[LAK on r²SCAN geometries] InGaZnO4 (amorphous, quench rate = 3 K/ps), Zn atom (bonded to 4 O; 3.50 Å from the defect) at an O vacancy holding one H (charge -1; as H on metal; the missing O was bonded to 3 Ga; nearest metals Ga at 1.9 Å, Ga at 2.4 Å, Ga at 2.5 Å, Ga at 2.7 Å and Zn at 3.4 Å) (remark: such values missed their lab check; a learned potential made the glass; it may ionize in a larger cell; metals trap two of the electrons, and in HSE06 such forms are almost never as stable as charge +1): ⁶⁷Zn NQCC (C_Q) = 30.1 MHz
[HSE06 on r²SCAN geometries] amorphous indium zinc oxide with an atomic In:Zn ratio of 1:2, Zn atom (bonded to 4 O; 3.03 Å from the defect) at interstitial H (charge +1; as a hydroxyl; nearest metals Zn at 2.3 Å, Zn at 2.4 Å, In at 2.4 Å, Zn at 2.4 Å and In at 2.8 Å) (remark: such values missed their lab check; a learned potential made the glass; the sign means little, as η is near 1): ⁶⁷Zn NQCC (C_Q) = 23.4 MHz
[r²SCAN with semicore states] amorphous In-Ga-Zn oxide (In:Ga:Zn = 2:3:1), Zn atom (bonded to 4 O at 1.91 to 2.11 Å), defect-free, quenched sample 2 (remark: such values missed their lab check; a learned potential made the glass): ⁶⁷Zn NQCC (C_Q) = 15.9 MHz
[LAK on r²SCAN geometries] amorphous In-Ga-Zn-O (In:Ga:Zn = 1:1:4), Zn atom (bonded to 4 O; 3.16 Å from the defect) at interstitial H (charge -1; as a hydroxyl; nearest metals Ga at 2.5 Å, Zn at 2.6 Å, Zn at 2.6 Å, In at 2.6 Å and Zn at 2.7 Å) (remark: such values missed their lab check; a learned potential made the glass; it may ionize in a larger cell; metals trap two of the electrons, and in HSE06 such forms are almost never as stable as charge +1): ⁶⁷Zn NQCC (C_Q) = 12.6 MHz